Simulation summary

1. intermetallic BaCaAg₂Zn₂ in P3̄m1: HSEsol+SOC calculated band gap E_g 0.0 eV
2. Ba₂LaCo₂TaO₈ in P4/mmm, neutral La antisite on the Ba site (LaBa), supercell size: 28 atoms: DFT (r2SCAN) (remark: doubtful) D(E) averaged from about 0.4 eV below to about 0.4 eV above E_F 0.193 states/eV per atom, spin polarisation of the electronic states near the Fermi level -61.03 %, net spin magnetic moment per cell 10.1 μ_B
3. Ti3Cr5 in Im-3m: DFT-PBEsol calculated band gap E_g 0.0 eV
4. CdSnZnO3 in P21/m, Li substituting for Zn, 1 in 4: r²SCAN+D3(BJ) ΔE_sub -0.3 eV
5. Ca₂Mn₂O₂SSe in P1, neutral vacancy on the Mn sublattice (VMn) (9-fold site), supercell size: 32 atoms: LC-ωPBE calculated energy separation between the highest filled and lowest empty states 6.117 eV, net spin magnetic moment per cell 3 μ_B, largest atomic spin magnetic moment 4.141 μ_B
6. YIn3N4 in Pm-3m: DFT-PBEsol (remark: doubtful: the average over energy may be far from the value at the Fermi level itself, and can even change the other way) D(E) averaged from about 0.4 eV below to about 0.4 eV above E_F 0.221 states/eV per atom
7. intermetallic Ta₄CrFe₃ in P4/mmm: MS1 D(E) averaged from about 0.4 eV below to about 0.4 eV above E_F 0.714 states/eV per atom, spin polarisation of the electronic states near the Fermi level 47.01 %, largest atomic spin magnetic moment 1.452 μ_B
8. Ta2Mo2WCrN6 in Cm: DFT (r2SCAN) E_f -0.7 eV per atom
9. NbCoP in P-62m, (10-10) surface, 10.4 Å film: hybrid DFT (HSE06) E_vac − E_F 3.7 eV
10. intermetallic CoIn₆Bi₂ (101̄0) surface in P6̄2m, 20.7 Å thick film: DFT-PBEsol E_vac − E_F 4.2 eV
11. UVC₂ (uranium vanadium carbide) in Pnma, (100) surface plane, 13.8 Å thick film: CHGNet 0.3.0 (machine-learned potential) E_surf 2.4 J/m²
12. Cd₅S₂Se₂Te in Cm: Stillinger-Weber (force field) mean atomic volume 28 A^3/atom